As measured, TlOH (phase not stated) has a density of 7.44 g/cm³ (298 K). At the rev-vdW-DF2 level, TlOH [P3m1] shows a density of 6.62 g cm⁻³. According to r2SCAN+rVV10, GeAsF7 [R3m] has a density of 3.14 g cm⁻³, an energy relative to competing phases of 41 meV per atom and a cohesive energy Ec of 3.86 eV per atom.